r²SCAN gives monoclinic Al2 Be2 O5 (space group C2/c) a theoretical density of 3.52 g/cc, an E_hull (compound itself excluded from the hull) of 109 meV per atom and an E_coh per atom of 6.28 eV per atom.
r²SCAN predicts that trigonal Co1 Cr2 Mn1 Te6 (space group P-31m) has a theoretical density of 6.46 g/cc, an E_hull (compound itself excluded from the hull) of 50 meV per atom, an E_coh per atom of 3.21 eV per atom and a total DOS at the Fermi energy of 0.26 per eV per atom.